Simulation summary

compound	space group	case	functional	remark	isotropic hyperfine interaction with the ²⁹Si nucleus [MHz]	anisotropic HF interaction constant b for ²⁹Si (defined by A∥ = a + 2b) [MHz]
diamond cubic silicon	Fd-3m	substitutional Rh impurity, charge 0, spin 1/2, about C3v symmetry, nucleus: Si with 1 Rh at 2.30 Å and 3 Si at 2.35 to 2.39 Å, 3.9 Å from the atom with the most spin, mean of 3 alike	DD-PBE0 on HSE06 geometries	sensitive to the k-mesh; the isotropic part lacks core polarization	-5.72	-2.50